Crystal  Space group  Theory  Remark  Result
CoAg<sub>3</sub>  Pm-3m  HSE06  -  bulk modulus 96 GPa
Ag<sub>8</sub>CuSb<sub>3</sub>  P3m1  PBEsol  without LO-TO splitting  highest zone-center phonon frequency 207 cm-1
TaRhCoZn  F-43m  PBEsol  -  density of states within about 0.2 eV of the Fermi level 0.729 states/eV per atom; mean Fermi velocity 2.656 10⁵ m/s; spin polarisation near the Fermi level 21.21 %; largest spin moment on one atom 0.501 μB
Hf<sub>2</sub>ZnC  P6<sub>3</sub>/mmc  r²SCAN  -  volume 16.2 Å³/atom